NbVC (P3m1), (11-20) surface, 4.5 Å film by PBEsol => E_surf 3.33 J/m^2
HfSiO4 (I41/amd), (110) surface, 9.4 Å film by r²SCAN => E_surf 1.51 J/m^2
LiAgF4 (P21/c), (001) surface, 12.1 Å film by rev-vdW-DF2 (remark: doubtful: it includes the strain energy of another functional's geometry) => E_surf 0.31 J/m^2
Mo, (001)-oriented surface, 9.5 Å slab by LDA (remark: doubtful: it includes the strain energy of another functional's geometry) => E_surf 3.61 J/m^2 [experiment: Mo (Im-3m): mean surface energy 1.96 J/m² (at melting point)]
ordered Mg0.2Zn0.8S (R3m), (11-20)-oriented surface, 5.8 Å slab by r²SCAN => E_surf 0.58 J/m^2
RhO2 (P4_2/mnm), (100)-oriented surface, 4.5 Å slab by LDA (remark: doubtful: it includes the strain energy of another functional's geometry) => E_surf 1.99 J/m^2
TiNbCN (R3m), (11-20)-oriented surface, 9.2 Å slab by PET-MAD-S 1.6 (machine-learned potential) => E_surf 3.13 J/m^2
ZrPtGe2 (Pmn2_1), (100)-oriented surface, 8.2 Å slab by PW91 (remark: doubtful: it includes the strain energy of another functional's geometry) => E_surf 1.21 J/m^2
ordered AgIn0.5Al0.5Se2 (I-4), (100)-oriented surface, 15.0 Å slab by PBE+D3(BJ) (remark: doubtful: it includes the strain energy of another functional's geometry) => E_surf 0.79 J/m^2
α′-Ag3In, (111)-oriented surface, 7.3 Å slab by r2SCAN+D4 (remark: doubtful: it includes the strain energy of another functional's geometry) => E_surf 0.94 J/m^2
wurtzite GaSb (P63mc), (10-10) surface, 3.7 Å film by PBEsol => E_surf 0.43 J/m^2
LaIrGe3 (I4mm), (100) surface, 4.5 Å film by r²SCAN => E_surf 1.11 J/m^2
B2 CoFe (Pm-3m), (110)-oriented surface, 7.9 Å slab by PBEsol => E_surf 2.66 J/m^2
Sc2InAl3N6 (P31m), (10-10)-oriented surface, 4.9 Å slab by PBEsol => E_surf 1.72 J/m^2
NbW (Cmmm), (010)-oriented surface, 9.0 Å slab by PBEsol => E_surf 2.92 J/m^2
ordered Ga0.5Al0.5P (P3m1), (11-20)-oriented surface, 7.7 Å slab by PBEsol => E_surf 0.83 J/m^2